Simulation summary

Task: estimate the LDA result for NiCu₄Al₅ (101) [P4/mmm] (film 11.6 angstroms in thickness) (remark: doubtful: it includes the strain energy of another functional's geometry).
Answer: E_surf 1.73 J/m²